## clean Ir(111), MoCl5 adsorbed on a full inhibitor layer of aniline (bound by aniline → aniline*; 1.3 per nm²), less one molecule per cell,, 1.59 nm² supercell
optB88-vdW//r²SCAN+rVV10 results
remark: not checked against measurements
adsorption energy for molecular (undissociated) adsorption, negative if favourable: -3.61 eV

## (110) face of silicon in which every outermost atom carries one hydrogen atom, reaction MoCl5 → MoCl4* + Cl* (opening one of the surface's Si-Si bonds), 1.25 nm² supercell
optB88-vdW//r²SCAN+rVV10 results
remark: r2SCAN+rVV10 missed its lab check on barriers; a higher saddle may lie on the way; a spin crossing wasn't calculated; other bonds change too
activation energy E$_a$ referenced to the adsorbed state: 1.36 eV
apparent activation energy relative to the separated reactants: 0.72 eV
largest barrier from any local minimum along the path: 1.42 eV

## bare TiN(100), reaction [C4H9S]* + GaCl3 → Cl* + [C4H9S]GaCl2 at a full inhibitor layer of butanethiol (bound by BuSH → C4H9S* + ½ H2; 5.6 per nm²), less one molecule per cell,, 1.78 nm² cell, gas at 10 Pa
transition-state theory on rev-vdW-DF2//r²SCAN+rVV10 results
remark: not checked against measurements; from a constrained structure, not a true saddle; in the adsorbed product the ligand only bridges to the surface; the reference layer relaxed to a lower form; the top may be a constrained point on the way into the layer; with estimated vibrations
log10 of the net rate per site in s⁻¹ at 150 °C, ignoring competing reactions: -3.6
log10 of the net rate per site in s⁻¹ at 250 °C, ignoring competing reactions: -3.0
log10 of the net rate per site in s⁻¹ at 350 °C, ignoring competing reactions: -2.5

## OCH$_3$-functionalized α-cristobalite SiO$_2$(101) (4.9 groups nm⁻²), MoCl5 adsorbed, 1.63 nm² supercell
HSE06-D3(BJ)//r²SCAN+rVV10 results
remark: not checked against measurements
adsorption energy for molecular (undissociated) adsorption, negative if favourable: -0.82 eV

## hydroxylated monoclinic ZrO$_2$($\bar{1}$11) facet bearing 4.5 bridging OH groups per square nanometer, reaction O-H* + Zr(NMe2)4 → O-Zr(NMe2)3* + HNMe2 (Zr(NMe2)4 = tetrakis(dimethylamido)zirconium) at a full inhibitor layer of butanethiol (bound by BuSH + OH* → C4H9S* + H2O; 3.0 per nm²), 1.33 nm² supercell
optB88-vdW//r²SCAN+rVV10 results
remark: not checked against measurements; an unconfirmed saddle; other bonds change too; the true top may be higher
apparent activation energy relative to the separated reactants: -1.16 eV
change in transition-state energy due to the inhibitor (inhibited − uninhibited, most favorable site on each): 1.18 eV

## 4H-SiC(0001), with one OH on each top Si atom, reaction O-H* + HfCp(NMe2)3 → O-Hf(NMe2)3* + CpH (HfCp(NMe2)3 = (cyclopentadienyl)tris(dimethylamido)hafnium), 0.98 nm² cell, gas at 10 Pa
transition-state theory on optB88-vdW//r²SCAN+rVV10 results
remark: r2SCAN+rVV10 missed its lab check on sticking probabilities; on the hexagonally stacked one of this polytype's two terraces; the saddle may be that of another motion; with estimated vibrations
log10 of the rate constant from the adsorbed state in s⁻¹ at 250 °C: -5.8

## amorphous Si$_3$N$_4$ with 4.3×10¹⁴ cm⁻² NH$_2$ and 4.3×10¹⁴ cm⁻² NH, tetrakis(dimethylamido)hafnium adsorbed on a full inhibitor layer of (3-aminopropyl)triethoxysilane (bound by APTES → SiC9H22NO3* + H*; 1.7 per nm²), 1.16 nm² supercell
r²SCAN+rVV10 results
remark: one patch of a glass that a learned potential made; the reference layer relaxed to a lower form; the slab has a lower form
shortest hafnium–oxygen distance, from the molecule to an inhibitor: 2.46 angstrom
vertical position of the precursor's Hf atom relative to the topmost non-hydrogen atom of the unperturbed layer, positive above: -1.0 angstrom
net Bader charge on the adsorbed molecule: 0.02 e

## clean Cu(111), reaction [C4H9S]* + AlH3(NMe3) → [C4H9S]AlH3* + NMe3 (AlH3(NMe3) = trihydrido(trimethylamine)aluminium) at a full inhibitor layer of butanethiol (bound by BuSH → C4H9S* + ½ H2; 6.1 per nm²), 1.48 nm² supercell
r²SCAN+rVV10 results
remark: not checked against measurements
energy change of reaction from isolated reactants to adsorbed products: 1.54 eV
ΔE$_r$ for non-interacting reactants going to non-interacting products: 1.80 eV

## bare cubic TaN(100), distorted, reaction HfCl4 → HfCl4* (between the inhibitors) at a full inhibitor layer of 3-hexyne (bound by hexyne → C6H9* + ½ H2; 3.2 per nm²), less one molecule per cell,, 1.54 nm² supercell
optB88-vdW//r²SCAN+rVV10 results
remark: not checked against measurements; its electronic state is in doubt; the ideal slab's distortion is peculiar to this cell
energy change of reaction from isolated reactants to adsorbed products: -3.01 eV

## bare Ru(0001), reaction [C6H8]H* + RuO4 → [C6H8]ORuO2(OH)* at a full inhibitor layer of 1-hexyne (bound by BuCCH → C6H9* + ½ H2; 6.3 per nm²), 1.57 nm² cell
rev-vdW-DF2//r²SCAN+rVV10 results
remark: not checked against measurements; an unconfirmed saddle; the adsorbed precursor is ionized, so this holds only at about one per cell
activation energy E$_a$ referenced to the adsorbed state: 1.22 eV

## (0001) facet of hexagonal La$_2$O$_3$ bearing 10.0 hydroxyl (OH) groups per square nanometer, reaction MoCl5 → MoCl4* + Cl* at a full inhibitor layer of aniline (bound by aniline + OH* → C6H6N* + H2O; 3.3 per nm²), less one molecule per cell,, 1.20 nm² periodic slab, gas held at 10 Pa
transition-state theory on rev-vdW-DF2//r²SCAN+rVV10 results
remark: not checked against measurements; a product has no bond to the surface, and might desorb; a surface atom is drawn up, over an unknown barrier; from a constrained structure, not a true saddle; other bonds change too; the adsorbed precursor is ionized, so this holds only at about one per cell; the slab has a lower form; the surface has many forms, and lower ones may exist; with estimated vibrations
log10 of the net rate per site in s⁻¹ at 250 °C, ignoring competing reactions: 4.1
log10 of the net rate per site in s⁻¹ at 400 °C, ignoring competing reactions: 4.1
log10 of the net rate per site in s⁻¹ at 550 °C, ignoring competing reactions: 4.0

## bare Co(0001), reaction Hf(MeCp)2Me2 → Hf(MeCp)Me2* + MeCp* (Hf(MeCp)2Me2 = dimethylbis(methylcyclopentadienyl)hafnium), 1.47 nm² cell
r²SCAN+rVV10 results
remark: not checked against measurements
energy change of reaction from isolated reactants to adsorbed products: -2.32 eV

## clean W(110), reaction Hf(NMe2)4 → C8H23HfN4* + H* (by C-H scission; Hf(NMe2)4 = tetrakis(dimethylamido)hafnium) at a full inhibitor layer of aniline (bound by aniline → C6H6N* + ½ H2; 2.7 per nm²), 1.48 nm² supercell
r²SCAN+rVV10 results
remark: an unconfirmed saddle; the inhibitors move aside, over an unknown barrier
r‡(C–H) for the reacting atoms: 1.63 angstrom
r‡(H–W) for the reacting atoms: 2.67 angstrom
r‡(C–W) for the reacting atoms: 3.74 angstrom

## hydroxylated (0001) surface of wurtzite ZnO with 5.6 bridging OH groups per nm², reaction [C4H9S]* + MoO2Cl2 → Cl* + [C4H9S]MoO2Cl at a full inhibitor layer of butanethiol (bound by BuSH + OH* → C4H9S* + H2O; 5.5 per nm²), less one molecule per cell,, 1.44 nm² periodic slab, gas held at 10 Pa
transition-state theory on HSE06-D3(BJ)//r²SCAN+rVV10 results
remark: not checked against measurements; from a constrained structure, not a true saddle; in the adsorbed product the ligand only bridges to the surface; other bonds change too; the polar slab has an unscreened field; the separated products may be too high; the top may be a constrained point on the way into the layer; with estimated vibrations
log10 of the net rate per site in s⁻¹ at 250 °C, ignoring competing reactions: -4.3
log10 of the net rate per site in s⁻¹ at 400 °C, ignoring competing reactions: -3.7
log10 of the net rate per site in s⁻¹ at 550 °C, ignoring competing reactions: -3.3

## amorphous Al2O3 with 7.2 OH per nm², reaction O-H* + MoO2Cl2 → O-MoO2Cl* + HCl at a full inhibitor layer of butylsilane (bound by SiH3(nBu) + H* → SiC4H11* + H2; 2.7 per nm²), less one molecule per cell,, 1.11 nm² cell, gas at 10 Pa
transition-state theory on r²SCAN+rVV10 results
remark: not checked against measurements; a higher saddle may lie on the way; an unconfirmed saddle; one patch of a glass that a learned potential made; the separated products may be too high; the slab has a lower form; with estimated vibrations
log10 of the net rate per site in s⁻¹ at 250 °C, ignoring competing reactions: 2.7
log10 of the net rate per site in s⁻¹ at 400 °C, ignoring competing reactions: 1.9
log10 of the net rate per site in s⁻¹ at 550 °C, ignoring competing reactions: 1.4

## amorphous HfO2 with 6.7 OH per nm², reaction O-[C5H13O2Si]* + Hf(NEtMe)4 → O-Hf(NEtMe)3* + [C5H13O2Si]NEtMe* (Hf(NEtMe)4 = tetrakis(ethylmethylamido)hafnium) at a full inhibitor layer of trimethoxy(propyl)silane (bound by Si(nPr)(OMe)3 + H* → SiC5H13O2* + CH4O; 2.5 per nm²), less one molecule per cell,, 1.19 nm² cell, gas at 10 Pa
transition-state theory on r²SCAN+rVV10 results
remark: not checked against measurements; a by-product's leaving isn't counted; an unconfirmed saddle; crowded by its periodic images; one patch of a glass that a learned potential made; other bonds change too; the product can fall back, so it assumes a further step that takes 1 s; with estimated vibrations
log10 of the net rate per site in s⁻¹ at 150 °C, ignoring competing reactions: -18.8
log10 of the net rate per site in s⁻¹ at 250 °C, ignoring competing reactions: -18.7
log10 of the net rate per site in s⁻¹ at 350 °C, ignoring competing reactions: -18.7

## native cobalt oxide, modelled as wurtzite CoO(0001) with 5.7 bridging OH/nm², reaction Ru(EtCp)2 → C14H17Ru* + H* (by C-H scission, and then H2O leaves to the gas; Ru(EtCp)2 = bis(ethylcyclopentadienyl)ruthenium) at a full inhibitor layer of (dimethylamino)trimethylsilane (bound by SiMe3(NMe2) + H* → SiC3H9* + C2H7N; 2.8 per nm²), less one molecule per cell,, 1.40 nm² supercell
HSE06-D3(BJ)//r²SCAN+rVV10 results
remark: not checked against measurements
apparent activation energy relative to the separated reactants: -0.15 eV
activation energy E$_a$ referenced to the adsorbed state: 0.91 eV
change in transition-state energy due to the inhibitor (inhibited − uninhibited, most favorable site on each): -0.29 eV
energy change of reaction from isolated reactants to adsorbed products: -0.31 eV
ΔE$_r$ for non-interacting reactants going to non-interacting products: 0.33 eV

## Si0.5Ge0.5(100)-(2×1), with one H on each dimer atom, reaction Si-H* + Hf(NMe2)4 → Si-NMe2* + HfH(NMe2)3 (Hf(NMe2)4 = tetrakis(dimethylamido)hafnium), 1.22 nm² cell, gas at 10 Pa
transition-state theory on ωB97M-V//r²SCAN+rVV10 results
remark: r2SCAN+rVV10 missed its lab check on sticking probabilities; an approximate top, which may be no true saddle; one random arrangement of the alloy; with estimated vibrations
log10 of the net rate per site in s⁻¹ at 150 °C, ignoring competing reactions: -4.6
log10 of the net rate per site in s⁻¹ at 250 °C, ignoring competing reactions: -4.5
log10 of the net rate per site in s⁻¹ at 350 °C, ignoring competing reactions: -4.4
log10 of the net rate per site in s⁻¹ at 450 °C, ignoring competing reactions: -4.3

## amorphous WO$_3$ with 4.1 OH·nm⁻² representing the native oxide on tungsten, following the surface reaction O-H* + MoO$_2$Br$_2$ → O-MoO$_2$Br* + HBr, reaction MoO2Br* + H2 → (MoO2Br·H2)* (with its H-H bond parted), 1.46 nm² supercell
r²SCAN+rVV10 results
remark: one patch of a glass that a learned potential made; the path was followed in a higher electronic state
length of the new H-O bond in the product (shorter of two): 0.97 Å
length of the new H-O bond in the product (longer of two): 0.97 Å

## model native oxide of Mo: a-MoO$_3$, 4.1 OH nm⁻², reaction [C2H3O2]* + MoO2Cl2 → Cl* + [C2H3O2]MoO2Cl* at a full inhibitor layer of acetic acid (bound by AcOH + OH* → C2H3O2* + H2O; 4.1 per nm²), less one molecule per cell,, 1.46 nm² supercell
HSE06-D3(BJ)//r²SCAN+rVV10 results
remark: not checked against measurements; a structure isn't fully relaxed; one patch of a glass that a learned potential made; the reference layer relaxed to a lower form
energy change of reaction from isolated reactants to adsorbed products: -1.00 eV

## bare Mo(110), reaction [C4H9S]* + Si(NCO)4 → NCO* + [C4H9S]Si(NCO)3 at a full inhibitor layer of butanethiol (bound by BuSH → C4H9S* + ½ H2; 5.9 per nm²), less one molecule per cell,, 1.54 nm² cell
r²SCAN+rVV10 results
remark: not checked against measurements; from a constrained structure, not a true saddle; the top may be a constrained point on the way into the layer
apparent activation energy relative to the separated reactants: 0.86 eV

## bare Ge(100), with buckled dimers (p(2×2)), reaction Si2H6 → SiH2(SiH3)* + H*, 1.28 nm² cell, gas at 10 Pa
transition-state theory on rev-vdW-DF2//r²SCAN+rVV10 results
remark: this method missed its lab check on sticking probabilities; a lower path may exist
activation energy of the reaction from the adsorbed state, from the local Arrhenius slope at 250 °C: 0.47 eV
log10 of the rate constant from the adsorbed state in s⁻¹ at 250 °C: 6.8
log k$_b$ (base 10, backward reaction, s⁻¹) at 250 °C: 0.7
log10(forward TOF / s⁻¹) at 250 °C, without the back reaction: -0.6

## bare (110) face of NiAl, reaction Ru(dmbd)(CO)3 → Ru(dmbd)(CO)2* + CO* (Ru(dmbd)(CO)3 = tricarbonyl(2,3-dimethylbutadiene)ruthenium), 0.92 nm² supercell
r²SCAN+rVV10 results
remark: not checked against measurements
E(adsorbed products) − E(separated reactants), with the surface annealed: -2.61 eV

## disordered RuO2 layer on Ru(0001), with 3.8 OH per nm² (a model of ruthenium's native oxide), reaction O-H* + Ru(chd)(CO)3 → O-Ru(CO)3(chd·H)* (Ru(chd)(CO)3 = tricarbonyl(1,3-cyclohexadiene)ruthenium), 1.57 nm² cell
r²SCAN+rVV10 results
remark: this method missed its lab check on barriers; one patch of a glass that a learned potential made; other bonds change too
apparent activation energy relative to the separated reactants: 0.15 eV
largest barrier from any local minimum along the path: 1.87 eV